Calculated properties

CoSrSi3 in I4mm, compare: mixture; RPBE; RPBE equilibrium volume: 17.43 Å3/atom; formation energy computed using the RPBE functional: -0.353 eV atom⁻¹